Simulation summary

- D03 WTa3 (#225): DFT (PBEsol) bulk modulus 235 GPa
- B1 RbCl, 1 GPa: PET-OMAD-S (machine-learned potential) bulk modulus 21 GPa [measured: RbCl (Fm-3m) at ambient pressure: bulk modulus 16 GPa (polycrystal, 298 K)]
- half-Heusler MgNiSb (F-43m): DFT (PBEsol) bulk modulus 93 GPa
- rhombohedral ZnGeN2 (#166): PET-OMat-S (machine-learned potential) bulk modulus 193 GPa
- rock-salt YN: DFT (PBEsol) bulk modulus 171 GPa
- cubic Al3Rh (#221): DFT (r2SCAN) bulk modulus 153 GPa
- tetragonal ordered Sn0.5Ge0.25Si0.25 (#115), uniaxially strained by +2% along [001]: DFT (PBEsol) bulk modulus 54 GPa
- cubic ordered In0.25Ga0.75Sb (#215): DFT-LDA bulk modulus 54 GPa
- rhombohedral V2TaB6 (#166): DFT (PBEsol) bulk modulus 302 GPa
- half-Heusler GaLiSi: DFT (PBEsol) bulk modulus 63 GPa
- YVO4 (I41/amd): DFT (PBEsol) bulk modulus 138 GPa [measured: bulk modulus 138 GPa]
- TcSi (P213): DFT (PBEsol) bulk modulus 248 GPa
- SiO2 (Cc): DFT (PBEsol) bulk modulus 18 GPa [measured: SiO2 (amorphous, fused quartz): bulk modulus 36.4 GPa (ultrasonic)]
- RhCuAl2 (P4/mmm): DFT (PBEsol) bulk modulus 167 GPa
- antiperovskite Ti3InC (Pm-3m): DFT (PBEsol) bulk modulus 159 GPa
- trigonal AlBNP (#156): DFT (PBEsol) bulk modulus 171 GPa